DFT results

- the reaction CH3CN* → CH2CN* + H* on Cu(111): rev-vdW-DF2 C-H separation at the saddle point for the dissociating bond 1.90 Å, magnitude of the imaginary frequency at the transition state in the rigid-slab approximation 620 1/cm, Q$_{ads}$^TS (Bader, net) -0.47 e, ΔE$_{ZPE}$‡ for the forward reaction -0.24 eV